First-principles data

When the aqueous cleavage of the In-As bond of In(OH)2(H2O)-AsH2 (a cluster model of InAs) by HF (6 further explicit waters, etchant at 1 mol/L, a path on which the metal first binds the new group) is calculated with LC-ωPBE-D3(BJ)/SMD//B3LYP-D4 (remark: this method missed its lab check; includes the metal's uptake of water; the metal may hold too few waters), the relative free energy of the product complex (PC) at 25 °C, with the sum of the isolated reactants set to zero is -8.1 kJ/mol.

We ran r2SCAN on an O atom (bonded to 1 In and 2 Ga; 3.75 Å from the defect) at interstitial H (charge -1; as H on metal; nearest metals Zn at 1.7 Å, Zn at 1.7 Å, Ga at 2.6 Å, Ga at 3.1 Å and In at 3.3 Å) in amorphous phase of In-Ga-Zn-O with 1:4:1 cation stoichiometry (remark: such values missed their lab check; a learned potential made the glass; usually not the lowest form at this charge) and found that its ¹⁷O quadrupolar coupling constant C_Q is 5.23 MHz and its electric field gradient asymmetry parameter is 0.11.

When a Zn atom (bonded to 4 O; 3.62 Å from the defect) at an O vacancy holding one H (charge -1; as H on metal; the missing O was bonded to 2 In and 1 Ga; nearest metals In at 1.9 Å, Ga at 1.9 Å, In at 2.4 Å, Zn at 2.6 Å and Zn at 3.3 Å) in amorphous phase of In-Ga-Zn-O with 2:1:3 cation stoichiometry is calculated with r2SCAN (remark: not checked against measurements; a learned potential made the glass; it may ionize in a larger cell; metals trap two of the electrons, and in HSE06 such forms are almost never as stable as charge +1; without the cell's charged background, about 0.2 eV higher per unit of positive charge; with the core hole its sign may differ), the initial-state zinc 1s core-electron binding energy minus its mean value in the film without defects is 0.05 eV and the defect-induced initial-state shift in the Zn 1s binding energy of the same atom is 0.10 eV.

When the band of the symmetric N-H stretch of NH2 bonded to Hf (the lower in wavenumber of 2 such; one mode per cell) at the reacting site after the step N-H* + N-Hf(NH2)3* → (N)2Hf(NH2)2* + NH3 (earlier: HfCl4 binds at N-H and loses Cl as HCl, then NH3 replaces the grafted group's Cl with NH2, releasing HCl (three times)) on β-Si3N4(0001) with 6.0 NH2 and 6.0 NH per nm² (1.5 nm² cell) is calculated with rev-vdW-DF2 (remark: such values missed their lab check in r2SCAN+rVV10; the product may have lower forms), the harmonic vibrational wavenumber ν̃ is 3350 cm^-1.

When cleavage along the (11-20) plane of cobalt (P6_3/mmc) (cut between atomic planes 1.23 Å apart) is calculated with PBEsol, the energy per unit area to pull the two half-crystals rigidly apart by 1.05 Å is 3.182 J m-2, the energy per unit area to pull the two half-crystals rigidly apart by 1.4 Å is 4.079 J m-2, the energy per unit area to pull the two half-crystals rigidly apart by 1.9 Å is 4.977 J m-2, the energy per unit area to pull the two half-crystals rigidly apart by 2.6 Å is 5.664 J m-2, the energy per unit area to pull the two half-crystals rigidly apart by 3.6 Å is 6.005 J m-2 and the unrelaxed cleavage energy at full separation is 6.089 J m-2.

When Tl-doped GaP (F-43m, 7.7×10²⁰ cm⁻³, 3.12% of Ga sites substituted) (periodically doped with neutral impurities, r2SCAN cell parameters from before doping, excluding SOC) is calculated with TASK on r2SCAN geometries (remark: the same calculation in HSE06 missed its lab check), the calculated dopant-induced band-gap change ΔEg between host-derived band edges is -0.062 eV.

We ran r2SCAN+rVV10 on the GaSe-type In2SeTe bilayer (upper layer Te-In-In-Se, lower layer Se-In-In-Te, from the bottom) sliding from AbbA BccB to AbbA CaaC stacking (sites lettered from the bottom, anions in capitals) (remark: this method missed its lab check) and found that its shear domain wall width (Frenkel-Kontorova model) is 3.73 nm.

When a Zn atom (bonded to 4 O; 3.46 Å from the defect) at an O vacancy (charge 0; the missing O was bonded to 1 Ga and 3 Zn; nearest metals Zn at 1.4 Å, Zn at 1.8 Å, Zn at 1.9 Å, Ga at 3.0 Å and Zn at 3.4 Å) in amorphous Ga-Zn oxide (Ga:Zn = 1:5) is calculated with LAK on r2SCAN geometries (remark: such values missed their lab check; a learned potential made the glass; includes a lasting rearrangement of the glass), the C_Q (e²qQ/h) of ⁶⁷Zn is 21.2 MHz.

When hydrogen interstitial defect in amorphous In-Hf-Zn oxide of metal composition In:Hf:Zn = 3:1:2 (charge +1, as a hydroxyl whose O is bonded to In at 2.11 Å, In at 2.22 Å, In at 2.37 Å, with the next O 1.62 Å from H) is calculated with r2SCAN (remark: a learned potential made the glass; this method's wavenumbers just missed their lab check), the harmonic O–H stretch wavenumber is 2876 cm^-1, the oxygen–hydrogen bond length is 1.007 Å and the net charge on H by Bader partitioning is 0.62 e.

When Fe at the Hf position in hafnium orthosilicate (I4_1/amd) (charge -2, spin 2, about D2d symmetry, nucleus: Fe with 8 O at 2.16 to 2.39 Å, part of the defect and with the most spin) is calculated with r2SCAN on HSE06 geometries, the Voronoi spin population of the atom is 3.729 electrons.

We ran HSE06 on Ba at the Hf position complexed with Sn at the Hf position in monoclinic hafnium dioxide (charge -1, spin 1/2, about C1 symmetry, nucleus: Hf with 7 O at 1.98 to 2.34 Å, 2.23 Å from the atom with the most spin) (remark: the isotropic part lacks core polarization) and found that its ¹⁷⁷Hf principal hyperfine coupling constant (smallest in magnitude) is -19.3 MHz, its hafnium-177 hyperfine interaction tensor eigenvalue with the middle absolute value is -20.5 MHz and its ¹⁷⁷Hf principal hyperfine coupling constant (largest in magnitude) is -21.8 MHz.

We ran ωB97X-D3(BJ) on the gas-phase abstraction Ru(Me-amd)2(CO)2 + CH3 → Ru(CH3NC(CH3)NCH2)(Me-amd)(CO)2 + CH4 (Me-amd: N,N'-dimethylacetamidinate) and found that its entropy of reaction at 298 K and 1 bar is -16.0 J/(mol K) and its zero-point energy correction to the reaction enthalpy is 5.3 kJ/mol.